Computed values

AgPtTa3W3 (Pmmm, No. 47), -0.75% biaxial strain parallel to (001) by DFT (PBEsol) -> density of states within about 0.2 eV of the Fermi level 0.784 states/eV per atom, energy relative to the unstrained cell 2.166 meV/atom, mean in-plane stress, positive in tension -2.841 GPa